DFT results

- ZrTe3(001)/GaAs(100) stack, lattice match 2: r2SCAN+rVV10 with HSE06 band edges (remark: this method failed a lab check: a barrier's change between two metals on one substrate) electron barrier 1.36 eV, hole barrier -0.0557 eV
- tetragonal PbTiO3(100) with a PbF2(110) overlayer: r2SCAN+rVV10 with HSE06 band edges valence offset (film less substrate) -1.19 eV, conduction offset (film less substrate) 1.38 eV
- BeTe(001)–VN interface: r2SCAN with HSE06 band edges (remark: this method failed a lab check: a barrier's change between two contacts on one III–V crystal; this method failed a lab check: a barrier's change between two nitrides or other such compounds on Si or Ge) electron barrier 2.02 eV, hole barrier 0.392 eV
- P4/nmm LaOBr(001) on R3m InSe(0001): r2SCAN+rVV10 work of separation 0.182 J/m², shortest distance across 3.58 Å, interface dipole -0.0105 eV
- ZnSiO3(100) covered by CoSn2(110): r2SCAN+rVV10 (remark: this method failed a lab check: work of separation) work of separation 1.43 J/m²
- CsAgO(110) with a MgO(100) overlayer: r2SCAN+rVV10 with HSE06 band edges valence offset (film less substrate) -0.712 eV, conduction offset (film less substrate) 3.25 eV
- cubic TaRu4Al3 [Im-3m, #229]: DFT (r2SCAN) density 9.95 g/cm³, energy above competing phases 27 meV/atom, cohesive energy 6.24 eV/atom, states at Fermi level 0.47 per eV per atom
- Fm-3m BaF2(110) on Imma SiB3(010): r2SCAN+rVV10 with HSE06 band edges valence offset (film less substrate) -5.16 eV, conduction offset (film less substrate) 1.49 eV
- NbP(001)/Th2N2Te(103) stack: r2SCAN+rVV10 with HSE06 band edges (remark: this method failed a lab check: a barrier's change between two metals on one substrate) electron barrier 0.561 eV, hole barrier 1.48 eV
- BeS(110) covered by Be(0001): r2SCAN+rVV10 (remark: this method failed a lab check: work of separation) work of separation 0.468 J/m²
- C2/m TaAs2(20-1) on F-43m BeTe(110): r2SCAN+rVV10 with HSE06 band edges (remark: this method failed a lab check: a barrier's change between two metals on one substrate) electron barrier 1.42 eV, hole barrier 0.962 eV
- YScO3(001) covered by Zr3Te(110): r2SCAN+rVV10 (remark: this method failed a lab check: work of separation) work of separation 2.16 J/m²
- Ta3Zn [Fm-3m]: DFT (r2SCAN) magnetic moment 0.00 μB/atom
- BiGaO3(100) covered by CsH(100): r2SCAN+rVV10 work of separation 0.735 J/m², shortest distance across 1.91 Å, interface dipole -1.10 eV
- TaB2(10-11) covered by TaC(100), lattice match 2: r2SCAN+rVV10 work of separation 2.09 J/m², shortest distance across 1.61 Å, contact potential -0.796 eV
- Zr5Si3 on In2AsP(001): DFT (r2SCAN) interface energy -0.197 J/m²